First-principles data

[DFT-r2SCAN] Ir2AuZn3 (C2/m), Ga substituting for Zn (8-fold site), 1 in 12: substitution energy = -0.26 eV
[DFT-HSE06] AsCdGeP (P1, triclinic): calculated band gap = 0.00 eV
[DFT (LDA)] calcium molybdenum oxide (Ca2MoO5) (C2, monoclinic), (100) surface, 12.9 Å slab (remark: doubtful: it includes the strain energy of another functional's geometry): surface energy = 1.11 J/m²
[MACE-MPA-0 (machine-learned potential)] Ga3P2Sb (Cm, monoclinic): formation energy = -0.29 eV per atom
[DFT-r2SCAN] TiNi2ZnAl4 intermetallic (I4/mmm, tetragonal), vanadium dopant on a Ti site, on 1 of 4 sublattice sites: density of states within about 0.4 eV of the Fermi level = 0.374 states/eV per atom
[DFT-r2SCAN] RuIr6Ga (P4/mmm), neutral Ru vacancy, 32-atom cell, from the pure elements: formation energy = 2.72 eV
[mBEEF] Hf2Ti2Al3 intermetallic (Cmmm, orthorhombic), neutral vacancy on the Al sublattice (VAl), 28-atom cell, chemical potentials of the pure elements (remark: doubtful: it includes the strain energy of another functional's geometry): formation energy = 2.75 eV
[DFT-r2SCAN] BN4PSi (R3, rhombohedral), neutral F at an interstitial site (F(i)), 49-atom supercell: largest shift of a host atom = 0.535 Å